Computed values

r²SCAN+rVV10 on r²SCAN geometries gives cleavage on the (10-10) plane of Pd2Al3 (P-3m1) (D513 structure, cut between atomic planes 1.22 Å apart, with Al outermost on one side and Pd and Al on the other) (remark: not checked against measurements) a Griffith work of fracture after relaxation in a 1×1 in-plane cell (both fracture surfaces together) of 3.52 J m-2, a rigid W$_{sep}$ (both faces together, unrelaxed) of 3.81 J m-2 and an ideal cleavage strength (rigid separation, estimated at the opening where the r2SCAN stress peaks) of 21.3 GPa. HSE06 on r²SCAN+rVV10 geometries predicts that 2H-MoS$_2$ (P63/mmc) with 6.25% of the S atoms replaced by I (2.3×10²¹ cm⁻³) (layered bulk, periodic dopants (q = 0), undoped r2SCAN+rVV10 cell, w/o SOC) (remark: this method missed its lab check) has a m$_{opt}$,∥c (undoped host, RBA, matched electron concentration) of 1.24 m_e and a conductivity effective mass perpendicular to c (pristine host, rigid-band model, same electron density) of 0.636 m_e. PBEsol + spin-orbit coupling + Landauer transport gives the asymmetric [111] tilt grain boundary in fcc Ir with misorientation angle 25.9° and boundary planes (-9 16 -7)/(-1 1 0) (remark: the same calculation in r2SCAN missed its lab check) a specific resistance of 0.655 fΩ m², a mean electron reflectivity seen from the (-9 16 -7) grain of 55.2 %, a mean electron reflectivity seen from the (-1 1 0) grain of 56.1 % and a Landauer conductance per unit area of 0.8490 ×10¹⁵ S/m². HSE06 on r²SCAN geometries predicts that a Ga atom (bonded to 4 O at 1.81 to 1.89 Å) in indium gallium oxide (amorphous, 1 In per 5 Ga) (pristine, quenched model 7) (remark: such values missed their lab check; a learned potential made the glass) has a ⁷¹Ga quadrupolar coupling constant C_Q of 34.2 MHz. HSE06 on r²SCAN geometries gives an O atom (bonded to 2 In, 1 Ga and 1 Zn; 2.49 Å from the defect) at interstitial H (charge -1; as H on metal; nearest metals Ga at 1.9 Å, Ga at 2.0 Å, In at 2.0 Å, Zn at 2.6 Å and In at 3.3 Å) in amorphous In-Ga-Zn oxide (In:Ga:Zn = 2:3:1) (remark: such values missed their lab check; a learned potential made the glass; usually not the lowest form at this charge; the sign means little, as η is near 1) a ¹⁷O QCC (C_Q) of -2.26 MHz. PBEsol on HSE06 geometries gives a Fe atom occupying an Al lattice site (Fe$_\text{Al}$) in w-aluminum nitride (charge +1, spin 2, about C3v symmetry, nucleus: Fe with 4 N at 1.89 to 1.91 Å, part of the defect and with the most spin) (remark: transition-metal guests' couplings missed their lab check; the orbital term is left out, and may be large) a ⁵⁷Fe Fermi contact coupling of -11.3 MHz and an axial component T of the ⁵⁷Fe hyperfine tensor (A∥ = a$_{iso}$ + 2T) of -3.58 MHz. r²SCAN with a full core hole predicts that an O atom (of a hydroxyl; neighbours Ga at 1.90 Å (which has 4 O), Zn at 2.11 Å (5 O), Zn at 2.14 Å (5 O); H at 1.000 Å; 1.0 Å from the defect) at interstitial H (charge +1; as a hydroxyl; nearest metals Ga at 2.3 Å, Zn at 2.4 Å, Ga at 2.5 Å, Ga at 2.5 Å and Zn at 2.6 Å) in amorphous Ga-Zn oxide (Ga:Zn = 2:1) (1 eV broadening, energy scale calibrated to ZnO's measured peak) (remark: such values missed their lab check; a learned potential made the glass) has an onset energy of the oxygen K-edge NEXAFS spectrum at the 0.25 Mb level of 533.84 eV, a centroid energy of the O K-edge absorption spectrum between 528 and 548 eV of 539.73 eV, an E$_{peak}$ (O K-edge XAS, peak 1 of 2) of 537.7 eV and an O K-edge absorption peak energy (2nd of 2 peaks) of 540.0 eV. detailed balance with unit sticking on optB88-vdW//rev-vdW-DF2 gives NiCl$_2$ adsorbed on the Ni(111) surface (remark: the same calculation in rev-vdW-DF2 missed its lab check on binding energies) a common logarithm of the desorption rate coefficient k$_{des}$ in s⁻¹ at 200 °C of -16.1, a common logarithm of the desorption rate coefficient k$_{des}$ in s⁻¹ at 300 °C of -10.4 and a common logarithm of the desorption rate coefficient k$_{des}$ in s⁻¹ at 400 °C of -6.5.